Simulation summary

crystal & space group & case & theory & remark & result \\
\hline
tetragonal P42/nmc Hf$_{0.5}$Zr$_{0.5}$O$_2$ with In and Ta substituting 6.25% and 6.25% of the cations, respectively & - & stress-free, one quasi-random Hf14Zr14In2Ta2O64 cell & r²SCAN+rVV10 & - & cell volume divided by the number of cation sites 33.42 Å^3 \\
S-substitutional Mn in freestanding ML 2H-WS$_2$ & - & - & rev-vdW-DF2 & - & favored charge state with the Fermi energy at the gap centre 0.00 e \\
amorphous InGaZnO4 with 6.9 OH per nm² & - & reacted Sn(NMe2)4 (turned into C8H25N4Sn (with H from the slab, on Ga and O)), coverage 0.86 per nm² & r²SCAN on r²SCAN+rVV10 geometries & one small patch, and a learned potential made the glass; the surface is metastable, as it has a lower form; other products may be lower & vacuum-level shift upon adsorption (vs. the adsorbate-free surface) -0.79 eV \\
stepped 4H-SiC(000-1) surface with bilayer steps, H-terminated except at the reaction site & - & reaction SiCl4(g) → SiCl3* + Cl* (dissociative adsorption; SiCl3 goes to the C atom and Cl to the Si atom) at an atom of a step's edge and the lower terrace's nearest (bare Si and bare C), 2.62 nm² cell & r²SCAN+rVV10 & not checked against measurements & pre-reaction adsorption energy, negative when bound -0.40 eV; reaction energy relative to the separated reactants -1.14 eV \\
Al$_2$O$_3$ (amorphous) on Ga$_2$O$_3$(-201) (β phase) & - & O atom (bonded to 1 Al at 1.81 Å and 3 Ga at 2.02 to 2.12 Å; 1.3 Å into the β-Ga2O3 from the interface) in a stack & HSE06 ΔSCF & atoms' shifts narrowly missed their lab check; one small model of the interface; the glass has partly ordered & shift in the oxygen 1s binding energy from its average in the interior of the beta-Ga$_2$O$_3$ 0.13 eV \\
W(100) without adsorbates & - & one impact of a neutral 15 eV He atom, incident along the normal, on a line that passes 1.19 Å from W at the top and 1.11 Å from W 1.5 Å below the top, slab at 0 K, depths below the host's highest atom, negative above it & r²SCAN molecular dynamics & one trajectory, not a mean & projectile nearest-neighbour distance after 45.8 fs 3.98 Å \\
hydroxylated (101) surface of α-cristobalite SiO$_2$, 4.9 OH nm⁻², all single silanols & - & reaction O-AlMe(OiPr)* + NH3 → O-Al(NH2)(OiPr)* + CH4 (co-reactant's ligand exchange; following O-H* + AlMe2(OiPr) → O-AlMe(OiPr)* + CH4; the grafted Al is bonded to one O and one OH of the surface), 1.63 nm² cell & ωB97M-V//r²SCAN+rVV10 & r2SCAN+rVV10 missed its lab check on barriers & surface reaction barrier from the adsorbed reactant, E$_{act}$ 1.76 eV; transition state energy with respect to the isolated reactants 0.96 eV; E$_a$,rev (from adsorbed products) 1.78 eV \\
tantalum phosphide & No. 109 & freestanding nanowire (growth direction [110], diameter 0.65 nm), 10 atoms per repeat, as Ta5P5 & PBEsol on rescaled r²SCAN geometries & this method missed its lab check on elements' work functions; partly reconstructed from the ideal cut & work function 4.45 eV \\
In$_2$O$_3$(111) (bixbyite, clean surface) & - & surface O atom (bonded to 3 In, and to Si of the adsorbate; 0.2 Å above the adsorbate-free surface's top heavy atom) beside reacted SiMe3Cl (split into C3H9Si (on O) and Cl (on In)), coverage 0.56 per nm² & PBEsol ΔSCF on r²SCAN+rVV10 geometries & its lab check passed, but had no case like this; other products may be lower & binding energy E$_b$ of the oxygen 1s level with respect to the vacuum level of the surface without adsorbates (calibrated to one measured line) 535.99 eV; O 1s relative binding energy (substrate line set to zero) 0.89 eV \\
*CHCCHCCH → *CHCCH + *CHC on the Al-terminated (100) facet of RuAl & - & - & harmonic transition-state theory on optB88-vdW//rev-vdW-DF2 & the same calculation in rev-vdW-DF2 missed its lab check on barriers; no saddle was found on the path & log₁₀ of the forward rate constant k$_f$ (s⁻¹) at 200 °C -4.2; log₁₀ of the forward rate constant k$_f$ (s⁻¹) at 300 °C -1.0; log₁₀ of the forward rate constant k$_f$ (s⁻¹) at 400 °C 1.3; log10 of the reverse rate coefficient in s⁻¹ per surface site at 300 °C, for unit coverages of the reacting species 4.2 \\
the gas-phase dissociative ionization e⁻ + AsO2Br → AsO2⁺ + Br + 2 e⁻ & - & - & r²SCAN-D4//ωB97X-D3(BJ) & not checked against measurements & thermochemical threshold E$_{th}$(0 K) 12.96 eV \\
the gas-phase ion-pair formation e⁻ + SiMeF3 → SiMeF2⁺ + F⁻ + e⁻ & - & - & B2GP-PLYP-D3(BJ)//ωB97X-D3(BJ) & not checked against measurements & thermochemical threshold E$_{th}$(0 K) 11.28 eV \\
GaSb & F-43m & Zn on Ga's site at the antiphase boundary on (110), charge -1, relative to its site in the bulk & HSE06 on r²SCAN geometries (VASP) & not checked against measurements & E$_{site}$ at d = 1.0 Å from the fault center (neighbors: 1 Ga, 3 Sb) 0.229 eV; relative energy of the site adjacent to 4 antimony atoms at a distance of 3.3 Å from the middle of the fault -0.023 eV \\
wurtzite ZnO & P63mc & vacancy of O, charge +1, spin 1/2, about C3v symmetry, nucleus: O with 4 Zn at 1.94 to 1.99 Å, 1.94 Å from the atom with the most spin, mean of 3 alike & HSE06 hybrid DFT & this charge is never the stable one & PAW-sphere p spin population of the atom 0.019 electrons \\
F_O defect in a-In-Zn-O (In/Zn = 1/3) & - & at an O site originally bonded to Zn at 1.93 Å, Zn at 2.02 Å, Zn at 2.03 Å, In at 2.11 Å & HSE06 hybrid DFT & a learned potential made the glass; not checked against measurements; one site in one model & O vacancy filling energy relative to ½F$_2$ (q = 0 empty, q = +1 filled, E$_F$ at the CBM, negative if exothermic) -4.03 eV; O vacancy filling energy relative to ½F$_2$ (q = +2 empty, q = +1 filled, E$_F$ at the CBM, negative if exothermic) -4.31 eV \\
single Mo adatom on Ru(0001) with 0.25 ML Sb substituted into the top layer & - & - & GGA-PBEsol & the same calculation in r2SCAN+rVV10 missed its lab check on metal adatoms; the added element's arrangement is assumed & adatom adsorption energy E$_{ads}$ (gas-phase atom as zero, negative if bound) -5.287 eV \\